Simulation summary

## GaAl3SbPAs2 [Imm2], Imm2 order with 100% unlike pairs
PBEsol results
hardness (Vickers, empirical estimate): 5.776 GPa
vL (polycrystal): 5.485 km/s
aggregate shear-wave velocity VS: 3.098 km/s
θD from elastic constants: 357.6 K

## MoAl4 [I4/m]
r2SCAN results
remark: doubtful: the cell is unstable against strain in DFT
single-crystal elastic constant C11: 130.1 GPa
single-crystal elastic constant C12: 176.6 GPa
single-crystal elastic constant C13: 96.40 GPa
single-crystal elastic constant C33: 211.5 GPa
single-crystal elastic constant C44: 55.01 GPa

## In2MnZr2S6 [C2/m]
HLE16 results
magnetic moment: 0.45 μB/atom

## MnNi5 [Imm2], on the lattice of MnPd5
PBEsol+DMFT results
maximum dynamically screened moment of a d shell in the paramagnetic state: 4.108 Bohr magnetons
maximum instantaneous local moment of a d shell: 4.175 Bohr magnetons

## Pb4STe3 [No. 166]
r2SCAN results
average volume per atom: 32.6 A^3/atom

## IrAsTe [No. 29]
PBEsol results
lowest optical phonon frequency at Γ (imaginary shown as negative): 101.7 cm-1
strong-absorption onset (α = 10 μm⁻¹): 1.687 eV
reflectivity at 589 nm: 52.40 %
589 nm refractive index: 5.846
imaginary refractive index (589 nm): 1.502
193 nm refractive index: 1.435

## SrScAg2Ga2 [P-3m1], +1.5% uniaxial strain along [0001]
r²SCAN-L results
average volume per atom: 22.5 A^3/atom

## Rb2Ag2HfO4 [No. 21]
revTPSS results
harmonic mean of the directional hole effective masses: 1.458 m0

## Gd3O2F4 [I4/mmm]
SevenNet-0 (machine-learned potential) results
average volume per atom: 13.3 A^3/atom

## silver antimony ditelluride (AgSbTe2) [No. 166]
LDA results
DOS near EF (about ±0.2 eV): 0.293 states/eV per atom
average electron speed at the Fermi level: 7.245 10⁵ m/s

## Nb7C2N5 [No. 71]
PBEsol results
average volume per atom: 10.7 A^3/atom

## SrPdSn3 [No. 107]
AM05 results
formation enthalpy: -0.60 eV atom⁻¹

## MnRuBr6 [No. 12]
LDA results
magnetic moment: 0.73 μB/atom

## β-silver gallate
B1WC results
calculated band gap Eg: 1.57 eV
measured: band gap 2.18 eV (β, cristobalite structure)

## CuCdZn2O4 [No. 156]
r2SCAN results
magnetic moment: 0.13 μB/atom

## Mg2RhAl3 [No. 166], at p = 10 GPa
r2SCAN results
relative volume change: -8.088 %